Calculated properties

Q: What does DFT-PBE give for InRh₂Ce (No. 139)?
A: The largest atomic moment is 0.27 μB, the magnetisation is 0.04 T, the size of the spin polarisation at Fermi level is 60 % and the lead of parallel spins over the best other order is 2 meV per magnetic atom.